{"formula": "clean Cu(111) surface", "case": "Cl atom (in Cl2HSi; bonded to Si; one of 2 alike) of reacted SiHCl3 (split into Cl2HSi (on Cu) and Cl (on Cu)), θ = 1.14 nm⁻²", "xc": "r2SCAN ΔSCF on r2SCAN+rVV10 geometries", "remark": "not checked against measurements; other products may be lower", "ΔBE(Cl 2p3/2) vs. Cl bonded to Si in SiHCl3(g) (adsorbate-free surface work function Φ added) [eV]": -2.77, "initial-state component of the Cl 2p3/2 binding energy shift with respect to Cl bound to Si in gaseous SiHCl3, vacuum-referenced by adding the adsorbate-free surface's work function [eV]": -0.28, "final-state component ΔE_final of the Cl 2p3/2 shift from Cl bonded to Si in SiHCl3 gas, after addition of the work function of the surface without adsorbate [eV]": -2.49}